[DFT (PBEsol)] Zn6Au2Ir in C2/m: E_form = -0.2 eV/atom
[hybrid DFT (HSE06)] PtNa2Te2 in Cmc21, neutral Na monovacancy (8-fold site), 30-atom cell, μ_i = μ_i(pure element) (remark: doubtful: it includes the strain energy of another functional's geometry): formation energy E_f = 2.3 eV